Task: estimate the PBE result for LaPb2NbO6 (P4/mmm) (remark: doubtful: it includes the strain energy of another functional's geometry).
Answer: E_f -1.9 eV/atom

Q: What does LDA give for CoIr (R-3m, #166) (+2.4% uniaxial deformation along [11-20])?
A: The density of states N(E) averaged over approximately EF ± 0.4 eV is 1.302 states/eV per atom, the largest on-site spin moment is 1.335 μB and the stress along the uniaxial loading direction (positive for tension) is 11.28 GPa.

Task: estimate the MACE-MPA-0 (machine-learned potential) result for CuCo2 (P4/mmm, #123).
Answer: elastic stiffness coefficient c11 220.2 GPa, elastic stiffness coefficient c12 -6.17 GPa, elastic stiffness coefficient c13 110.7 GPa, elastic stiffness coefficient c33 175.4 GPa and elastic stiffness coefficient c44 87.71 GPa

Task: estimate the PBE result for InZn2Hg (F-43m, #216).
Answer: E_f 0.2 eV/atom

Q: What does r2SCAN give for tristrontium tungstate (Sr3WO6) (R-3, #148)?
A: The atomic volume is 16 A^3/atom.

Task: estimate the PBE result for NbP (I41md) (+3% biaxial strain in the (001) plane).
Answer: atomic volume 17 A^3/atom

Q: What does r2SCAN give for ordered Ba0.5Sr0.5HfO3 (Fm-3m, #225) (constrained to the BaSrTi2O6 lattice)?
A: The electron band mass is 0.43 m_0.

Task: estimate the HSE06@PBE result for K2NiF4-type Ca2SiO4 (I4/mmm).
Answer: calculated energy band gap 6.4 eV